Simulation summary

Within SCAN, an isolated sheet of monoclinic Cl3Cr (2L) is found to have a largest local magnetic moment (spin contribution) of 2.724 μB.
Experimentally, B6Ce (Pm-3m) has an ordered moment of 0.7 μB (CaB6 type, for Ce, 1.3 K). Within WC, B6Ce (#221) is found to have a largest local magnetic moment (spin contribution) of 1.312 μB.